orthorhombic In₂GaP₃ (space group Imm2)
functional: HSE06@PBE
computed E_g (direct): 1.627 eV

ScBiO3 (space group Cc), -3.6% biaxial strain in the (100) plane
functional: HSE03
computed E_g (direct): 3.476 eV